{"formula": "TiTaW2 intermetallic", "sg": "Imm2", "case": "(010) surface plane, film thickness 4.5 Å", "xc": "LDA", "work function Φ [eV]": 4.74}